Simulation summary

A C atom (in C6H18HfN3; bonded to 2 H, N and C; one of 2 alike) of the adsorbed product of the step O-Hf(NEtMe)3* + NH3 → O-Hf(NH2)(NEtMe)2* + HNEtMe (earlier: Hf(NEtMe)4 binds at O-H and loses NEtMe as HNEtMe) on (101) surface of α-cristobalite SiO2 with a single-silanol density of 4.9 nm⁻² (surface coverage 0.61 nm⁻²) was studied in PBEsol ΔSCF on r²SCAN+rVV10 geometries (remark: its lab check passed, but had no case like this; the product may have lower forms), where its core-level C 1s binding energy (from the vacuum level of the adsorbate-free surface, calibrated to one measured line) equals 290.66 eV. Within RPBE ΔSCF on r²SCAN+rVV10 geometries, a C atom (bonded to H, 2 C and Zr; one of 5 alike) of intact adsorbed ZrCp(NMe2)3 on Ir(111) slab with a p(2×2) array of O adatoms in threefold fcc positions (¼ monolayer) (surface coverage 0.98 nm⁻²) (remark: its lab check passed, but had no case like this) is found to have a core-level C 1s binding energy (from the Fermi level, calibrated to one measured line) of 284.46 eV. Within r²SCAN ΔSCF on r²SCAN+rVV10 geometries, a C atom (bonded to 2 O, and to O of the surface) of intact adsorbed CO2 on non-crystalline InGaZnO4 carrying 6.9 OH per nm² of surface (surface coverage 0.86 nm⁻²) (remark: its lab check passed, but had no case like this; one small patch, and a learned potential made the glass; the surface is metastable, as it has a lower form; at best metastable, as a reacted form is lower; a bond of the surface opens) is found to have a core-level C 1s binding energy (from the vacuum level of the adsorbate-free surface, calibrated to one measured line) of 294.23 eV. Within RPBE ΔSCF on r²SCAN+rVV10 geometries, a C atom (bonded to 2 F and C, and to Co of the surface; one of 2 alike) of intact adsorbed hexafluorobutadiene on bare Co(0001) slab (surface coverage 1.19 nm⁻²) (remark: its lab check passed, but had no case like this) is found to have a core-level C 1s binding energy (from the Fermi level, calibrated to one measured line) of 287.66 eV. Within RPBE ΔSCF on r²SCAN+rVV10 geometries, a C atom (bonded to 3 H and C; one of 2 alike) of intact adsorbed AlMe2(OiPr) on Ru(0001)-p(2×2)-O (θ = 1/4, hcp sites) (surface coverage 0.99 nm⁻²) (remark: its lab check passed, but had no case like this) is found to have a core-level C 1s binding energy (from the Fermi level, calibrated to one measured line) of 284.21 eV. Within r²SCAN ΔSCF on r²SCAN+rVV10 geometries, a C atom (bonded to 3 H and Si; one of 3 alike) of intact adsorbed SiMe3Cl on clean Si(100)-p(2×2) surface with asymmetric dimers (surface coverage 0.85 nm⁻²) (remark: its lab check passed, but had no case like this; at best metastable, as a reacted form is lower) is found to have a core-level C 1s binding energy (from the vacuum level of the adsorbate-free surface, calibrated to one measured line) of 289.87 eV. Within r²SCAN ΔSCF on r²SCAN+rVV10 geometries, a C atom (in C5H5Mg; bonded to H and 2 C; one of 3 alike) of the adsorbed product of the step N-H* + MgCp2 → N-Mg(C5H5)* + CpH on NH2- and NH-covered beta-phase Si3N4(0001) (6.0 and 6.0 per nm², respectively) (surface coverage 0.67 nm⁻²) (remark: its lab check passed, but had no case like this; the product may have lower forms) is found to have a core-level C 1s binding energy (from the vacuum level of the adsorbate-free surface, calibrated to one measured line) of 287.65 eV. Within RPBE ΔSCF on r²SCAN+rVV10 geometries, a C atom (in C5MoO5; bonded to O and Mo; one of 2 alike) of the adsorbed product of the step Mo(CO)6 → Mo(CO)5* + CO* on bare Pt(111) slab (surface coverage 0.94 nm⁻²) (remark: its lab check passed, but had no case like this; the program warned about the relaxation's electronic state; the product may have lower forms) is found to have a core-level C 1s binding energy (from the Fermi level, calibrated to one measured line) of 285.49 eV. Within r²SCAN ΔSCF on r²SCAN+rVV10 geometries, a C atom (in C5HF6O2, which has no bond to the surface; bonded to H and 2 C) of reacted hexafluoroacetylacetone (enol) (split into C5HF6O2 (with no bond to the surface) and H (on O)) on hydroxyl-terminated α-Al2O3(0001) at a bridging OH coverage of 15.3 nm⁻² (surface coverage 0.73 nm⁻²) (remark: its lab check passed, but had no case like this; other products may be lower) is found to have a core-level C 1s binding energy (from the vacuum level of the adsorbate-free surface, calibrated to one measured line) of 288.96 eV. A C atom (bonded to H and 2 C; C-C 1.39 to 1.46 Å) of intact adsorbed MgCp2 on Mo(110)-(2×1) with 0.5 ML of O in threefold hollow sites (surface coverage 0.89 nm⁻²) was studied in r²SCAN ΔSCF on r²SCAN+rVV10 geometries (remark: its lab check passed, but had no case like this; partly dissociated, with a bond stretched by over 18%), where its core-level C 1s binding energy (from the Fermi level, calibrated to one measured line) equals 283.95 eV. Within r²SCAN ΔSCF on r²SCAN+rVV10 geometries, a C atom (bonded to O and 2 Co; one of 8 alike) of gaseous dicobalt octacarbonyl (Co2(CO)8) (isolated molecule) is found to have a core-level C 1s binding energy (from the vacuum level, calibrated to one measured line) of 293.29 eV, a core-level C 1s binding-energy shift (relative to C bonded to 4 H in gaseous CH4) of 2.45 eV, an initial-state part of the C 1s shift (relative to C bonded to 4 H in gaseous CH4) of 4.39 eV and a final-state (screening) part of the C 1s shift (relative to C bonded to 4 H in gaseous CH4) of -1.94 eV. A C atom (in CH3Ga; bonded to 3 H and Ga) of reacted GaMe3 (split into CH3Ga (on W) and 2 × CH3 (on W)) on bare W(110) slab (surface coverage 0.88 nm⁻²) was studied in RPBE ΔSCF on r²SCAN+rVV10 geometries (remark: its lab check passed, but had no case like this; other products may be lower), where its core-level C 1s binding energy (from the Fermi level, calibrated to one measured line) equals 283.71 eV. Within RPBE ΔSCF on r²SCAN+rVV10 geometries, a C atom (bonded to O and 3 C; one of 2 alike) of gaseous bis(1-dimethylamino-2-methyl-2-propoxo)nickel (Ni(dmamp)2) (isolated molecule) (remark: its lab check passed, but lacked some of these elements) is found to have a core-level C 1s binding energy (from the vacuum level, calibrated to one measured line) of 290.94 eV and a core-level C 1s binding-energy shift (relative to C bonded to 4 H in gaseous CH4) of 0.10 eV. Within r²SCAN ΔSCF on r²SCAN+rVV10 geometries, a C atom (in C5H9O2; bonded to 4 C) of reacted tBuCOOH (split into C5H9O2 (on Hf) and H (on O)) on hydroxylated (-111) surface of monoclinic HfO2 with 2.3 terminal and 2.3 bridging OH groups per nm² (surface coverage 0.76 nm⁻²) (remark: its lab check passed, but had no case like this; other products may be lower) is found to have a core-level C 1s binding energy (from the vacuum level of the adsorbate-free surface, calibrated to one measured line) of 290.60 eV. A C atom (in CH3; bonded to 3 H, and to 2 Ru and Al of the surface) of reacted SiMe3(OMe) (split into C3H9OSi (on Al and Ru) and CH3 (on Al and Ru)) on clean (110) surface of RuAl (surface coverage 1.00 nm⁻²) was studied in PBEsol ΔSCF on r²SCAN+rVV10 geometries (remark: its lab check passed, but had no case like this; other products may be lower), where its core-level C 1s binding energy (from the Fermi level, calibrated to one measured line) equals 284.27 eV. Within PBEsol ΔSCF on r²SCAN+rVV10 geometries, a C atom (bonded to 3 H and O; one of 4 alike) of intact adsorbed Hf(OMe)4 on (0001) surface of 4H-SiC with every top-layer Si atom terminated by a single OH (surface coverage 1.02 nm⁻²) (remark: its lab check passed, but had no case like this; an idealized termination) is found to have a core-level C 1s binding energy (from the vacuum level of the adsorbate-free surface, calibrated to one measured line) of 290.53 eV and a core-level C 1s binding-energy shift (relative to the substrate's own line) of 2.67 eV. A C atom (bonded to H and 2 C; one of 3 alike) of intact adsorbed pyridine on clean (110) surface of GaAs (surface coverage 0.74 nm⁻²) was studied in HSE06 ΔSCF on r²SCAN+rVV10 geometries (remark: its lab check passed, but had no case like this; less sure, as electrons probably drifted into a level that the hole pulls down), where its core-level C 1s binding energy (from the vacuum level of the adsorbate-free surface, calibrated to one measured line) equals 290.47 eV. Within RPBE ΔSCF on r²SCAN+rVV10 geometries, a C atom (in C5H5; bonded to H and 2 C) of reacted MgCp2 (split into C5H5Mg (on Cu) and C5H5 (on Cu)) on bare Cu(111) slab (surface coverage 1.14 nm⁻²) (remark: its lab check passed, but had no case like this; other products may be lower) is found to have a core-level C 1s binding energy (from the Fermi level, calibrated to one measured line) of 284.22 eV. A C atom (bonded to 2 H, C and S; one of 2 alike) of gaseous diethyl sulfide (Et2S) (isolated, in vacuum) was studied in PBEsol ΔSCF on r²SCAN+rVV10 geometries, where its core-level C 1s binding energy (from the vacuum level, calibrated to one measured line) equals 291.12 eV and its core-level C 1s binding-energy shift (relative to C bonded to 4 H in gaseous CH4) equals 0.28 eV. A C atom (in C5H5; bonded to H and 2 C, and to Rh of the surface; one of 5 alike) of reacted MgCp2 (split into C5H5Mg (on Rh) and C5H5 (on Rh)) on bare Rh(111) slab (surface coverage 1.01 nm⁻²) was studied in RPBE ΔSCF on r²SCAN+rVV10 geometries (remark: its lab check passed, but had no case like this; other products may be lower), where its core-level C 1s binding energy (from the Fermi level, calibrated to one measured line) equals 284.11 eV.